We ran PBEsol on MnReFe4Al6 [C2/m] and found that its average DOS within approximately ±0.4 eV of the Fermi level is 1.087 states/eV per atom, its spin polarisation in the vicinity of the Fermi level is -45.00 % and its maximum site-projected spin moment is 2.468 Bohr magnetons.
We ran PBEsol on PdAu6Al [Fmmm] and found that its average DOS within approximately ±0.4 eV of the Fermi level is 0.329 states/eV per atom.
When Mg1 Pd4 Sb1 [No. 12] is calculated with BEEF-vdW, the average DOS within approximately ±0.4 eV of the Fermi level is 0.380 states/eV per atom.
We ran v2-sregTM on Ta3Nb2Mo [Cmmm] and found that its average DOS within approximately ±0.4 eV of the Fermi level is 1.174 states/eV per atom.
When C2 Pb1 Sn1 Ti4 [No. 10] is calculated with WC, the average DOS within approximately ±0.4 eV of the Fermi level is 0.632 states/eV per atom.
We ran LDA on YPdGa2Al4 [P4/mmm] and found that its average DOS within approximately ±0.4 eV of the Fermi level is 0.222 states/eV per atom.
When Ge8 Mo1 Ti3 [No. 6] is calculated with BEEF-vdW, the average DOS within approximately ±0.4 eV of the Fermi level is 0.522 states/eV per atom.
We ran rev-vdW-DF2 on Br1 Nb2 Pt2 S7 [No. 156] (pair in the middle configuration) (remark: doubtful: the average over energy may be far from the value at the Fermi level itself, and can even change the other way) and found that its average DOS within approximately ±0.4 eV of the Fermi level is 0.411 states/eV per atom.